Computed values

We ran HSE06 hybrid DFT on tetragonal GaLaOSe2 (P4/nmm, no. 129) and found that its calculated lowest direct bandgap is 1.847 eV.

When trigonal Rh3Mn2As (P-3m1, no. 164) (fixed Mn2Rh3Sb cell) is calculated with TM, the calculated E_gap is 0.00 eV.

When monoclinic Pd5Ir (C2/m, no. 12) is calculated with r2SCAN meta-GGA, the cell volume per atom is 14.8 Å³ per atom.

When tetragonal ZnMgC (P4_222, no. 93) is calculated with r2SCAN meta-GGA, the ΔEf is 0.33 eV atom⁻¹.

When rhombohedral Sn4Cu2Ag (R-3m, no. 166) is calculated with r2SCAN meta-GGA, the unit cell dimension a is 4.368 angstrom, the lattice constant c is 27.14 angstrom, the volumetric mass density is 7.885 g cm⁻³ and the average nearest-neighbor distance is 2.712 angstrom.

We ran DFT (PBEsol) on rhombohedral Ge4SO7 (R3, no. 146) (remark: doubtful) and found that its direction-averaged hole mass mh (harmonic mean) is 1.794 m_e.

When monoclinic WSnS2Se2 (C2/m, no. 12) is calculated with r2SCAN meta-GGA (remark: doubtful: it includes the strain energy of another functional's geometry), the ΔEf is -0.40 eV atom⁻¹.

When orthorhombic Ni7Co2Mn3 (Pmmm, no. 47) (-2.25% strain along the [100] axis, no transverse cell relaxation) is calculated with DFT (PBEsol), the average nearest-neighbor distance is 2.431 angstrom, the d_min(Co–first shell) is 2.421 angstrom and the longest Co–X distance (X = first-shell neighbor) is 2.481 angstrom.

When CoNiGeSi3 (R3m) is calculated with r²SCAN-L, the mean density of states in a window of roughly ±0.2 eV centred on EF is 0.205 states/eV per atom.

When orthorhombic GeClI (Pnma, no. 62) (fixed SnClI cell) is calculated with HSE06@PBE, the calculated E_gap is 2.94 eV.

We ran DFT-LDA on Ge2SiN4 (Fd-3m) and found that its cell volume per atom is 9.1 Å³ per atom.

When rhombohedral Ti5Ni2RhRu2 (R-3m, no. 166) is calculated with r2SCAN meta-GGA, the mean density of states in a window of roughly ±0.2 eV centred on EF is 0.859 states/eV per atom.

When hexagonal ZrRbBr3 (P6_3/mmc, no. 194) is calculated with DFT-LDA (remark: without LO-TO splitting), the highest Γ-point phonon frequency is 229 cm^-1.

We ran r2SCAN meta-GGA on tetragonal NiCo3 (I4/mmm, no. 139) (uniaxial [110] strain of +2%) and found that its net magnetization is 1.54 μB/atom.

When tetragonal PbPt5Ge (P4/mmm, no. 123) is calculated with HSE06 hybrid DFT, the mean density of states in a window of roughly ±0.2 eV centred on EF is 0.106 states/eV per atom, the Hill shear modulus is 67.18 GPa, the isotropic Young's modulus in the Voigt–Reuss–Hill (VRH) scheme is 181.2 GPa, the C11 is 276.1 GPa, the C12 is 189.4 GPa and the C13 is 147.8 GPa.

When trigonal Sn2Ni3Co (P-3m1, no. 164) (-2.4% isotropic strain within the (0001) plane) is calculated with r2SCAN meta-GGA, the perpendicular strain ε⊥ along the (0001) normal is 1.442 %.

When rhombohedral Au2BaSi (R3m, no. 160) is calculated with r2SCAN meta-GGA, the mean density of states in a window of roughly ±0.2 eV centred on EF is 0.484 states/eV per atom and the avg. Fermi velocity vF is 5.702 10⁵ m/s.

We ran DFT (PBEsol) on tetragonal Ag2Au5Mg (I4/mmm, no. 139) (under biaxial strain of +1.5% in the (100) plane, other dimensions fixed) and found that its calculated E_gap is 0.00 eV.

When rhombohedral GaCr2N (R3m, no. 160) is calculated with OFR2 (remark: doubtful: it includes the strain energy of another functional's geometry), the ΔE (vs. P63/mmc phase) is 31.49 meV/atom.

We ran DFT (PBEsol) on VZnGa (P63/mmc) and found that its cell volume per atom is 13.8 Å³ per atom.

When Mg2In4AlZnSn4 (I222) is calculated with r2SCAN meta-GGA, the cell volume per atom is 24.8 Å³ per atom.

We ran AM05 on hexagonal SnGaY (P6/mmm, no. 191) and found that its ΔEf is -0.45 eV atom⁻¹.

We ran MS0 on MgBeSi2P4 (I-4) and found that its effective mass of electrons is 0.37 m_e.

When Pt2Sn3 (P21/m) (+1.5% biaxial strain in the (010) plane) is calculated with r²SCAN+rVV10, the calculated E_gap is 0.00 eV.